DFT results

Task: estimate the r2SCAN+rVV10 result for a gain peak (mostly the antisymmetric deformation of CH3 bonded to Si) in the infrared difference spectrum (after less before, reacting groups only, field normal to the surface, 20 cm-1 line width) of the step N-H* + SiMe3(NMe2) → N-SiMe3* + HNMe2 on Si(100)-(2×1), with one NH2 and one H on each dimer, and every NH2 on the same side of the row (1.2 nm² cell) (remark: the product may have lower forms).
Answer: band position (harmonic approximation) 1448 cm⁻¹

Q: What does RPBE at r2SCAN's lattice give for an oxygen interstitial next to nitrogen replacing carbon in 4H-silicon carbide (No. 186) (4H polytype, charge -1, Cs symmetry, local vibrational mode: the highest of 2 found about its light atoms) (remark: further local modes may be missing)?
A: The harmonic wavenumber ν̃ is 1009 cm⁻¹.

Q: What does DFT-PBEsol give for the band of the rock of NH2 bonded to Si (6 modes per cell) on (10-10) surface of β-Si3N4 bearing 4.5 NH2 and 4.5 NH per square nanometer (cell area 1.3 nm²) (remark: such values missed their lab check in r2SCAN+rVV10)?
A: The intensity-weighted ⟨ν̃_harm⟩ is 932 cm⁻¹.

Task: estimate the HSE06 at r2SCAN's lattice result for tungsten replacing hafnium next to silicon replacing hafnium in monoclinic hafnium oxide (charge +2, C1 symmetry, local vibrational mode: the highest of 2, mainly a stretch of O-Si) (remark: its lab check passed, but had no case like this).
Answer: harmonic wavenumber ν̃ 952 cm⁻¹

Task: estimate the r2SCAN+rVV10 result for the band of the skeletal bend at CH bonded to two C (mixed with the skeletal bend at C bonded to three C; one mode per cell) at the reacting site after the step O-H* + Hf(MeCp)2Me(OMe) → O-Hf(MeCp)2(OMe)* + CH4 on α-Al2O3(0001) (hydroxylated, bridging OH: 15.3 nm⁻²) (cell area 1.4 nm²) (remark: such values missed their lab check in r2SCAN+rVV10; the product may have lower forms).
Answer: band position (harmonic approximation) 604 cm⁻¹ and harmonic vibrational frequency upon H-to-D isotopic substitution 504 cm⁻¹

Task: estimate the DFT-r2SCAN result for interstitial Si in zinc-blende SiGe (F-43m) (an ordered alloy, charge 0, C1 symmetry, local vibrational mode: the 3rd highest of 4, in a phonon gap) (remark: its lab check passed, but had no case like this).
Answer: harmonic wavenumber ν̃ 310 cm⁻¹, harmonic wavenumber for a supercell of 64 lattice sites with single-k-point sampling 310 cm⁻¹, wavenumber ν̃ in the harmonic approximation (Si-30 replacing Si-28 on the defect's Si site) 308 cm⁻¹ and harmonic wavenumber (³⁰Si in place of ²⁸Si at a Si 2.50 Å from the defect's Si) 307 cm-1

Q: What does rev-vdW-DF2 give for the band of the bend of SiH bonded to two Ge (the higher in wavenumber of 2 such; one mode per cell) at the reacting site after the step H* + H* → H2(g) (with both atoms from the first of two neighbouring top atoms that aren't dimerised (SiH-H and SiH-H); each site atom also has an outer H) on H-covered Ge(001)-2×1, with its top layer of Si (cell area 2.6 nm²) (remark: the product may have lower forms)?
A: The band position (harmonic approximation) is 606 cm⁻¹.

Task: estimate the RPBE at r2SCAN's lattice result for a hydrogen interstitial next to magnesium replacing zinc in IGZO (InGaZnO4) (No. 10) (Ga and Zn ordered in rows, charge +1, C1 symmetry, local vibrational mode: the 2nd highest of 3, a bend or wag of H across its bond to O).
Answer: harmonic wavenumber ν̃ 865 cm⁻¹